DFT results

[hybrid DFT (HSE06)] RuB in Immm, (100) surface, 7.2 Å film: vacuum work function = 4.84 eV
[hybrid DFT (HSE06)] In2Au4Sb in R-3m, (11-20) surface plane, 3.6 Å thick: vacuum work function = 4.45 eV